First-principles data

DFT (r2SCAN) predicts that Sc3ZrN4 (No. 139) has a net magnetic moment μ of 0.00 μB/atom.
r²SCAN+U predicts that LiSr6La2V3O16 (No. 8) has a largest atomic magnetic moment of 0.75 μ_B, a saturation magnetisation μ_0M_s of 0.00 T and an energy of the lowest non-ferromagnetic order relative to the ferromagnetic state of -8 meV per magnetic atom.
r²SCAN+rVV10 gives the neutral Ag vacancy (VAg) in AgHgCdInSe4 (No. 82) (in the silver-rich limit) an E_f of 0.76 eV.
DFT (r2SCAN) predicts that a TlBa6Sr6(O2)13(100) slab (No. 2) (remark: may be polar) has a surface energy of 0.47 J m⁻².
G0W0 with spin-orbit coupling gives Mg6AsPN2 (Imm2) a theoretical band gap of 2.72 eV.
r²SCAN+rVV10 predicts that the (110) surface of Cs2Li4SrGe24P24 (P4/m) (remark: perhaps lowered by a distortion) has a surface energy of 0.39 J m⁻².
DFT (r2SCAN) gives Pt7In16 (No. 225) (non-spin-polarized) a volume per atom of 22.5 Å³ per atom.
DFT (PBEsol) gives NaHf3N4 (R-3m) a formation enthalpy of -1.60 eV atom⁻¹.
DFT (r2SCAN) predicts that Ba2Rh2In (No. 15) has a net magnetic moment μ of 0.00 μB/atom.
DFT (r2SCAN) predicts that a WIr(100) slab (No. 123) has a work function Φ of 4.51 eV.
r²SCAN+rVV10 gives a CsIn2SbSe2(114) slab (No. 115) a surface energy of 0.38 J m⁻².
DFT (r2SCAN) predicts that the (102) surface of Ag31CuS16 (Amm2) has a surface energy of 0.32 J m⁻².
HSE06+D3 predicts that ScSiTe3 (No. 148) has a formation enthalpy of -0.81 eV atom⁻¹.
DFT (r2SCAN) gives BeIn2SiO6 (No. 14) a shear modulus of elasticity of 78 GPa and a modulus of elasticity in tension of 203 GPa.
G₀W₀@r²SCAN predicts that Bi2Mg4O9 (No. 165) has a theoretical G0W0 band gap of 3.33 eV.
r²SCAN+rVV10 gives In2SeS2 (No. 160) a bulk modulus K of 37 GPa.